Formula; Case; Method; Result
vapor-phase addition of NH3 to MoO2(C5H7O2)2 to form Mo(NH2O)(C5H7O2)2(OH); acac: acetylacetonate; ωB97X-D3(BJ); "entropy of activation at 298 K and 1 bar relative to the separated reactants on the triplet path -139.8 J/(mol K); ΔZPVE from separated reactants to the transition state on the triplet PES 6.0 kJ mol⁻¹"
vapor-phase conversion of TaF5 to Ta(CH3C(O)O)F4 by protonolysis with CH3C(O)OH (byproduct HF); -; ωB97X-D3(BJ); "ΔS‡ (298 K, 1 bar, singlet path, vs. separated reactants) -179.4 J/(mol K); ΔE_ZPE (singlet TS minus separated reactants) 0.3 kJ mol⁻¹"